Calculated properties

clean Cu(111), reaction BuCN → C5H8N* + H* (by C-H scission; BuCN = pentanenitrile), 0.88 nm² cell
functional: optB88-vdW//r2SCAN+rVV10
remark: r2SCAN+rVV10 missed its lab check on barriers
activation energy from the adsorbed state: 1.33 eV
apparent activation energy relative to the separated reactants: 0.52 eV

gas-phase RuF2(OH) fragmentation yielding RuF2 and OH
functional: PBE0-D3(BJ)//ωB97X-D3(BJ)
remark: not checked against measurements
bond dissociation energy at 0 K: 2.42 eV

a-InGaZnO (In:Ga:Zn = 1:2:1), O atom (bonded to 1 In and 2 Ga; 3.13 Å from the defect) at interstitial H (charge -1; as H on metal; nearest metals Ga at 1.6 Å, Zn at 2.1 Å, Ga at 2.7 Å, Ga at 3.1 Å and Ga at 3.2 Å)
functional: r2SCAN
remark: such values missed their lab check; a learned potential made the glass; usually not the lowest form at this charge; includes a lasting rearrangement of the glass
C_Q(¹⁷O): 4.75 MHz
EFG asymmetry parameter η: 0.16

*Si3H8 + *Br → *SiH3SiH2SiH2 + *HBr over Si-terminated TiSi(210) (cell axes b < c < a)
functional: RPBE//rev-vdW-DF2
remark: not checked against measurements; an adsorbate has partly split
reaction energy with each species adsorbed separately: 0.92 eV

amorphous In-Ga oxide (In:Ga = 1:2), O atom (bonded to 4 Ga at 1.88 to 2.07 Å), defect-free, quenched sample 2
functional: r2SCAN
remark: such values missed their lab check; a learned potential made the glass
C_Q(¹⁷O): 1.91 MHz
EFG asymmetry parameter η: 0.60

Si dangling bond (backed by two Ge and one Si) with added NH2 near the interface of HfO2/SiO2 on Si0.75Ge0.25(001) strained to Si, 0.6 Å into the Si0.75Ge0.25 from interface 4, the lower (001) face of Si0.75Ge0.25 against SiO2
functional: HSE06
remark: one site in one model; the site was built around H, so may be tight; a lower structure may be missing; the passivant also bonds to other atoms; not checked against measurements
passivation reaction energy (negative if exothermic) exchanging atoms with N2 molecules and H2 molecules (Fermi level at mid-gap of Si0.75Ge0.25): -1.74 eV
passivation reaction energy (negative if exothermic) from NH3, releasing 1/2 H2 (Fermi level at mid-gap of Si0.75Ge0.25): -0.62 eV

a Ge dangling bond (backed by three Si) with added H near the interface of SiO2 on relaxed Si0.75Ge0.25(001), 0.6 Å into the Si0.75Ge0.25 from interface 2
functional: HSE06
remark: one site in one model
total spin moment in charge state 0: 0.00 μ_B

clean C54-TiSi2(001) slab, F atom (bonded to C; F-C 1.34 Å; one of 2 alike) of intact adsorbed hexafluoroacetylacetone (enol), coverage 0.64 per nm²
functional: RPBE ΔSCF on r2SCAN+rVV10 geometries
remark: its lab check passed, but had no case like this; the thin slab distorts; the surface is metastable, as it has a lower form
EB(F 1s) (EF = 0, calibrated to one experimental line): 688.62 eV

the gas-phase abstraction SiH3Cl + H → SiH3 + HCl
functional: ωB97X-D3(BJ)
S(TS) − S(separated reactants) at 298 K and 1 bar on the doublet spin surface: -88.6 J/(mol K)
ZPE(TS) − ΣZPE(isolated reactants) for the doublet path: 1.1 kJ mol⁻¹

non-crystalline InGaZnO4 formed by cooling at 3 kelvin per picosecond, Zn atom (bonded to 4 O; 3.51 Å from the defect) at an O vacancy holding one H (charge -1; as H on metal; the missing O was bonded to 2 In and 1 Zn; nearest metals Zn at 1.4 Å, Ga at 1.5 Å, In at 2.4 Å, Zn at 2.9 Å and Zn at 3.5 Å)
functional: HSE06 on r2SCAN geometries
remark: such values missed their lab check; a learned potential made the glass; metals trap two of the electrons, and in HSE06 such forms are almost never as stable as charge +1
nuclear quadrupole coupling constant C_Q of ⁶⁷Zn: 33.4 MHz

a-InGaZnO (In:Ga:Zn = 4:1:1), In atom (bonded to 6 O; to 5 O without the defect; 3.80 Å from the defect) at interstitial H (charge +1; as a hydroxyl; nearest metals Zn at 2.4 Å, In at 2.5 Å, In at 2.6 Å, In at 2.7 Å and In at 2.7 Å)
functional: LAK on r2SCAN geometries
remark: such values missed their lab check, which had only other elements; a learned potential made the glass
C_Q (e²qQ/h) of ¹¹⁵In: 276 MHz

TiF4 adsorbed on OH-terminated amorphous SiO2 (4.1 OH nm⁻²), coverage 0.69 per nm², intact
functional: HSE06-D3//r2SCAN+rVV10
remark: the same calculation in r2SCAN+rVV10 missed its lab check; one small patch, and a learned potential made the glass; the surface is metastable, as it has a lower form
adsorption energy E_ads (negative = exothermic): -0.94 eV

elementary step CCHCHCHCCHCHC* + * → CCHCHCHC* + CHCHC* on Rh(111)
functional: rev-vdW-DF2
remark: not checked against measurements
reaction energy with each species adsorbed separately: 0.22 eV

gas-phase reaction VOCl3 + HF → VOFCl2 + HCl
functional: ωB97M(2)//PBE0-D3(BJ)
remark: not checked against measurements; the barrier from the reactants' complex may be much higher
apparent enthalpy barrier of the single step at 298 K, relative to infinitely separated reactants: 45.3 kJ mol⁻¹

CsCl-type LiAg in Pm-3m
functional: RPBE + Boltzmann transport
remark: the same calculation in r2SCAN missed its lab check
phonon contribution to the electrical resistivity at 295 K: 7.34 μΩ cm
phonon contribution to the electrical resistivity at 373 K: 9.45 μΩ cm
phonon contribution to the electrical resistivity at 673 K: 17.5 μΩ cm

an adlayer of NiCp on Ni/Si-terminated NiSi(111), 1.54 nm² cell
functional: rev-vdW-DF2
remark: not checked against measurements
average formation energy per adsorbate at a coverage of 0.6 nm⁻², relative to bulk Ni and gas-phase CH4 and H2: 4.04 eV
average formation energy per adsorbate at a coverage of 1.3 nm⁻², relative to bulk Ni and gas-phase CH4 and H2: 4.07 eV
average formation energy per adsorbate at a coverage of 1.9 nm⁻², relative to bulk Ni and gas-phase CH4 and H2: 4.09 eV
average formation energy per adsorbate at a coverage of 2.6 nm⁻², relative to bulk Ni and gas-phase CH4 and H2: 4.11 eV
average formation energy per adsorbate at a coverage of 3.2 nm⁻², relative to bulk Ni and gas-phase CH4 and H2: 4.42 eV
average formation energy per adsorbate at a coverage of 3.9 nm⁻², relative to bulk Ni and gas-phase CH4 and H2: 4.66 eV

wurtzite ZnO co-doped with Li (25% of cation sites) and In (25% of cation sites), stress-free, one quasi-random Zn24Li12In12O48 cell
functional: r2SCAN+rVV10
remark: not checked against measurements
unit-cell edge length a: 3.315 Å
lattice constant c: 5.076 Å

amorphous In-Ga-O with In:Ga = 3:1, Ga atom (bonded to 5 O at 1.88 to 2.12 Å), defect-free, quenched sample 1
functional: HSE06 on r2SCAN geometries
remark: such values missed their lab check; a learned potential made the glass
⁷¹Ga QCC (C_Q): -18.3 MHz

F at the Σ5 (310)[001] symmetric tilt boundary in body-centred cubic Mo, interstitial, 3.19 solute atoms per nm²
functional: r2SCAN
shortest F–Mo interatomic distance: 2.15 Å
F solute Bader net charge: -0.83 e
normal expansion relative to the clean grain boundary: 0.16 Å

gaseous N,N'-dimethylacetamidine (HMe-amd), C atom (bonded to 2 N and C), isolated molecule
functional: r2SCAN ΔSCF on r2SCAN+rVV10 geometries
C 1s core-electron binding energy (CEBE) relative to vacuum after calibration to a single measured line: 292.06 eV
XPS chemical shift of C 1s vs. C bonded to 4 H in CH4(g): 1.22 eV
C 1s initial-state shift vs. C bound to 4 H in CH4(g): 2.17 eV
final-state component ΔE_final of the C 1s shift from C bonded to 4 H in CH4 gas: -0.95 eV

isolated V⁰–W⁰ atom pair, lowest electronic state found, relative to the separate atoms
functional: scalar-relativistic MP2
remark: not checked against measurements; lacks spin-orbit coupling, which matters here
interaction energy at a separation of 1.1 Å: 65.36 eV

[Hf(NCS)(OH)3(H2O)2] species in an aqueous medium, distorted octahedral, singlet, ligand bound by 1 N; ligand, in any protonation state: thiocyanate
functional: ωB97M-V/SMD//B3LYP-D4 with no outer waters
E(HOMO): -8.925 eV
E_LUMO (possibly a diffuse state): 0.567 eV
ΔE_solv (continuum model): -184.6 kJ mol⁻¹
magnitude of the dipole moment: 15.27 D

Ti(OiPr)4 adsorbed on a free monolayer of MoS2, with one top S in 16 missing, coverage 0.72 per nm², intact
functional: r2SCAN+rVV10
E_def,surf: 0.00 eV
distortion energy of the adsorbate, E_dist,ads: 0.04 eV
ΔE_int of the deformed adsorbate and slab: -1.09 eV
dispersion component of the adsorption energy from the nonlocal correlation functional: -0.83 eV

ruthenium in P63/mmc, Ta substituting for Ru at an ⟨a⟩-type edge dislocation on the prismatic plane, Burgers vector 1/3⟨11-20⟩, line along [0001], glide plane (1-100), one defect per 8.5 Å of line
functional: r2SCAN on PBEsol geometries
remark: this method missed its lab check in other metals
segregation energy to the dislocation, sign chosen so that positive means attraction: 1.12 eV

CH2-bridged OSG (SiCOH) with CH2 at 25% of the bridging sites (modeled as Si32C16O48H32), one HF molecule, at one cell's lowest site, centred 2.03 Å from the nearest atom of the undisturbed glass, closest contact H to O 1.55 Å
functional: PBE0-D3(BJ) on r2SCAN+rVV10 geometries
remark: not checked against measurements; the glass is a bond-switching model
solution energy E_sol (gas-phase reference, negative = bound): -0.51 eV

interstitial O2 molecule in a-InZnO with In:Zn = 5:1, at a site beside a void where it rests at charge 0 as a triplet O2 molecule, with O bonded to In at 2.64 Å, and O bonded to In at 2.47 Å
functional: HSE06
remark: a learned potential made the glass; not checked against measurements, and a related check on crystals missed; one site in one model
(0/-1) defect level below the bottom of the conduction band: 0.57 eV

uncovered, distorted (100) face of TaN in its cubic phase, Al atom (bonded to 3 C, and to N of the surface) of intact adsorbed AlMe3, coverage 0.65 per nm²
functional: RPBE ΔSCF on r2SCAN+rVV10 geometries
remark: its lab check passed, but had no case like this; the thin slab distorts; the surface is metastable, as it has a lower form; the slab is probably too thin, so it may be 0.4 eV off; its calibration, in a metal, may not carry over
EB(Al 2p3/2) (EF = 0, calibrated to one experimental line): 73.84 eV

gas-phase dissociation Mo(O)EtCl⁺ → Mo(O)Et⁺ (rearranged) + Cl
functional: ωB97M-V//ωB97X-D3(BJ)
remark: not checked against measurements; a ground state's spin is unsure
dissociation energy D_0: 4.13 eV

reaction of Ni(tmeda)Cl2* with AlI3* to form Ni(tmeda)Cl* and AlClI3* on Al/Ni-terminated NiAl(110), tmeda: tetramethylethylenediamine
functional: RPBE//rev-vdW-DF2
remark: the saddle is mainly another motion than the bond's breaking; further bonds break past the saddle
Ea relative to separately adsorbed reactants: 0.38 eV

α-alumina in R-3c, interstitial Ir atom (Ir_i), net spin 1 μB at charge 0 and 0 μB at charge -1, in a metastable form at charge 0
functional: DD-r2SCAN
remark: one charge is never the lowest (negative U); such values missed their lab check
vertical optical emission energy, conduction band to defect, charge 0 before capture: 2.16 eV
vertical electron photoionization energy of the defect in charge state -1: 5.77 eV
vertical emission energy for radiative hole capture at charge state -1: 4.38 eV
optical ionization energy (vertical) for hole detrapping from charge 0: 7.99 eV

an isolated pair of neutral Be and Co atoms, lowest electronic state found, head-on collision, by centre-of-mass energy
functional: scalar-relativistic r2SCAN
remark: not checked against measurements; r2SCAN's free Co atom has a configuration that isn't the lowest in CCSD(T)
classical turning point at 1 eV: 1.391 Å
classical turning point at 3 eV: 1.274 Å
classical turning point at 10 eV: 1.078 Å
classical turning point at 30 eV: 0.863 Å
classical turning point at 100 eV: 0.650 Å

monoclinic hafnium oxide, Ti substitutional on Hf (Ti_Hf), neutral
functional: r2SCAN
distance between Ti and its 7th closest O neighbour: 2.28 Å
spring constant along the line from titanium to the 7th closest oxygen atom: -2.9 eV/Å²